First-principles data

* Si–N bond cleavage in Si(CH₃)₂(NH₂)-NHSiH₃ (SiCN cluster model) by HF with H₃PO₄ in aqueous solution, explicit solvation by 3 extra waters, 1 molar etchant in preassociated form, associative channel: ωB97M-V/C-PCM//B3LYP-D4 (remark: this method missed its lab check; ωB97M-V's Si-N barriers are far below those from measured etch rates) Gibbs energy barrier at 25 °C (largest rise from the reactants or any minimum reached first) 31.4 kJ/mol, log10 of the Eyring rate per bond in s⁻¹ (25 °C, 1 mol/L of preassociated etchant) 7.3
* the aqueous cleavage of the Si-Si bond of Si(SiH3)2F-SiH3 (a cluster model of silicon) by NH2O⁻, 3 further explicit waters, etchant at 1 mol/L, associative path: ωB97M-V/SMD//B3LYP-D4 (remark: this method missed its lab check; rough, as its top isn't a saddle) Gibbs energy barrier at 25 °C (largest rise from the reactants or any minimum reached first, even off the path) 72.1 kJ/mol, log10 of the Eyring rate per bond in s⁻¹ (25 °C, 1 mol/L of etchant) 0.2, log10 of the second-order Eyring rate constant per bond in L mol⁻¹ s⁻¹ (25 °C, dilute limit) 8.0
* aqueous cleavage of the Si-N bond of Si(OSi(OH)3)(OH)2-NHSiH3 (a cluster model of nitride with silica on it) by HF with H3PO4, explicit solvation by 3 extra waters, 1 molar etchant in preassociated form, associative channel: r2SCAN-D4/SMD//B3LYP-D4 (remark: this method missed its lab check; ωB97M-V's Si-N barriers are far below those from measured etch rates) Gibbs energy barrier at 25 °C (largest rise from the reactants or any minimum reached first) 13.1 kJ/mol, log10 of the Eyring rate per bond in s⁻¹ (25 °C, 1 mol/L of preassociated etchant) 10.5
* aqueous Ge(OH)₃-OSiH₃ + HF reaction (Ge–O cleavage, SiGe oxide cluster model), no additional explicit waters, 1 M etchant, associative alternative to the lowest path found: ωB97M-V/SMD//B3LYP-D4 (remark: this method missed its lab check) Gibbs energy barrier at 25 °C (largest rise from the reactants or any minimum reached first) 85.4 kJ/mol
* HF-mediated cleavage, with HCl, of the Si–O bond in the SiO_xN_y cluster Si(NH₂)₂(OH)–OSiH₃ in aqueous solution, associative mechanism, not the lowest pathway located, 3 additional explicit waters, preformed etchant complex at 1 mol/L: PBE0-D3(BJ)/SMD//B3LYP-D4 (remark: this method missed its lab check) Gibbs energy barrier at 25 °C (largest rise from the reactants or any minimum reached first) 46.3 kJ/mol
* the aqueous cleavage of the Si-N bond of Si(CH3)(OH)2-NHSiH3 (a cluster model of SiCN) by H2F3⁻, 3 further explicit waters, etchant at 1 mol/L, an alternative to the lowest path found, associative path: ωB97M-V/SMD//B3LYP-D4 (remark: this method missed its lab check; ωB97M-V's Si-N barriers are far below those from measured etch rates) Gibbs energy barrier at 25 °C (largest rise from the reactants or any minimum reached first) 62.3 kJ/mol
* Si-C bond scission of Si(OH)₃-CF₃ by water in aqueous solution (cluster model of an as-made or plasma-exposed low-k film), associative route in pure H₂O, 3 explicit waters in addition to the reactants: PBE0-D3(BJ)/SMD//B3LYP-D4 (remark: this method missed its lab check) Gibbs energy barrier at 25 °C (largest rise from the reactants or any minimum reached first) 97.9 kJ/mol, log10 of the Eyring rate per bond in s⁻¹ (25 °C, in pure water) -4.4
* the aqueous cleavage of the Si-N bond of Si(NH2)2(OH)-NHSiH3 (a cluster model of silicon nitride) by HF2⁻, no further explicit waters, etchant at 1 mol/L, associative path: ωB97M-V/SMD//B3LYP-D4 (remark: this method missed its lab check; probably overstates the barrier, as another protonated group would leave first; with so few waters the barrier may be far off; ωB97M-V's Si-N barriers are far below those from measured etch rates) Gibbs energy barrier at 25 °C (largest rise from the reactants or any minimum reached first) 70.1 kJ/mol, log10 of the Eyring rate per bond in s⁻¹ (25 °C, 1 mol/L of etchant) 0.5
* H₃PO₄-induced splitting of AlCl₂(H₂O)-NHAl(OH)₂(H₂O) (AlN model cluster) at its Al–N bond under aqueous conditions, 1 M etchant, 3 more waters treated explicitly, bond from the metal to the incoming group forms first: PBE0-D3(BJ)/SMD//B3LYP-D4 (remark: this method missed its lab check; the metal has fewer neighbors than in many solids, so may react far more easily than its film; the metal may hold too few waters; ωB97M-V's barriers on metals are below measured ones; forms with a further bridge, which can be much lower, were left out) Gibbs energy barrier at 25 °C (largest rise from the reactants or any minimum reached first) 56.3 kJ/mol, log10 of the Eyring rate per bond in s⁻¹ (25 °C, 1 mol/L of etchant) 2.9
* H₃PO₄-induced splitting of SiH(GeH₃)₂-OH (SiGe model cluster) at its Si–O bond under aqueous conditions, with 3 extra water molecules treated explicitly, 1 mol L⁻¹ etchant, direct pathway involving no adduct: LC-ωPBE-D3(BJ)/SMD//B3LYP-D4 (remark: this method missed its lab check) Gibbs energy barrier at 25 °C (largest rise from the reactants or any minimum reached first) 53.3 kJ/mol, log10 of the Eyring rate per bond in s⁻¹ (25 °C, 1 mol/L of etchant) 3.4
* acid hydrolysis of the Si–N bond in the silicon nitride cluster model SiF₃-NHSiF₃ by H₃O⁺ in aqueous solution, 3 additional explicit water molecules, 1 M etchant, associative mechanism: ωB97M-V/C-PCM//B3LYP-D4 (remark: this method missed its lab check; probably too high, as the hydronium must stay beside the bond; ωB97M-V's Si-N barriers are far below those from measured etch rates) Gibbs energy barrier at 25 °C (largest rise from the reactants or any minimum reached first) 69.0 kJ/mol, log10 of the Eyring rate per bond in s⁻¹ (25 °C, 1 mol/L of etchant) 0.7
* the aqueous cleavage of the Ge-O bond of Ge(OH)3-OH by HF with H3O⁺, 3 further explicit waters, etchant at 1 mol/L, its parts already together, associative path: LC-ωPBE-D3(BJ)/SMD//B3LYP-D4 (remark: this method missed its lab check) Gibbs energy barrier at 25 °C (largest rise from the reactants or any minimum reached first) 39.1 kJ/mol, log10 of the Eyring rate per bond in s⁻¹ (25 °C, 1 mol/L of preassociated etchant) 6.0
* acid hydrolysis of the Ge-O bond in Ge(OH)₃-OH by aqueous H₃O⁺, associative alternative to the lowest reaction path identified, at 1 M etchant with 3 more explicit waters: ωB97M-V/C-PCM//B3LYP-D4 (remark: this method missed its lab check; probably too high, as the hydronium must stay beside the bond) Gibbs energy barrier at 25 °C (largest rise from the reactants or any minimum reached first) 49.5 kJ/mol
* splitting of the silicon model compound SiH(SiH₃)₂-SiH₃ at the Si-Si bond by the HF₂⁻ anion in water, with 1 additional explicit H₂O, etchant 1 mol/L, alternative associative mechanism, not the lowest-barrier path found: ωB97M-V/C-PCM//B3LYP-D4 (remark: this method missed its lab check; with so few waters the barrier may be far off) Gibbs energy barrier at 25 °C (largest rise from the reactants or any minimum reached first) 119.3 kJ/mol
* aqueous-phase rupture of the Si–O linkage by the OH⁻ ion in tin silicate modeled as the cluster Si(OH)₃-OSn(OH)₃, 3 additional explicit water molecules, 1 M etchant, associative mechanism: ωB97M-V/C-PCM//B3LYP-D4 (remark: this method missed its lab check; the metal has fewer neighbors than in many solids, so may react far more easily than its film; the metal may hold too few waters; forms with a further bridge, which can be much lower, were left out) Gibbs energy barrier at 25 °C (largest rise from the reactants or any minimum reached first) 72.4 kJ/mol, log10 of the Eyring rate per bond in s⁻¹ (25 °C, 1 mol/L of etchant) 0.1
* wet-etch step in which aqueous OH⁻ breaks the Si-N bond of the SiCN cluster model SiF₃-NHSi(CH₃)₃, associative alternative to the lowest reaction path identified, at 1 M etchant with 3 more explicit waters: PBE0-D3(BJ)/SMD//B3LYP-D4 (remark: this method missed its lab check; ωB97M-V's Si-N barriers are far below those from measured etch rates) Gibbs energy barrier at 25 °C (largest rise from the reactants or any minimum reached first) 52.2 kJ/mol